First-principles data

| Compound | System | Method | Remark | Mo 3d5/2 core-level binding energy relative to EF (calibrated against one experimental peak) [eV] | Mo 3d5/2 core-level shift with respect to the substrate line [eV] | Initial-state contribution to the Mo 3d5/2 core-level shift relative to the substrate peak [eV] | Final-state contribution to the Mo 3d5/2 core-level shift relative to the substrate peak [eV] |
|---|---|---|---|---|---|---|---|
| Mo(110) (clean surface) | surface Mo atom (bonded to H and 10 Mo, and to 2 C of the adsorbate; 0.2 Å above the adsorbate-free surface's top heavy atom) beside intact adsorbed (benzene)(1,3-cyclohexadiene)ruthenium, coverage 0.89 × 10¹⁴ cm⁻² | r²SCAN ΔSCF on r²SCAN+rVV10 geometries | its lab check passed, but had no case like this; partly dissociated, with a bond stretched by over 18% | 228.09 | 0.19 | 0.30 | -0.11 |